First-principles data

## Zr3Si3N8 in C2, at 12 GPa
r2SCAN results
a: 9.089 Å
unit cell dimension b: 7.266 Å
c: 6.619 Å
D_calc: 4.990 g/cm3
average nearest-neighbor distance: 1.780 Å
d_min(N–first shell): 1.689 Å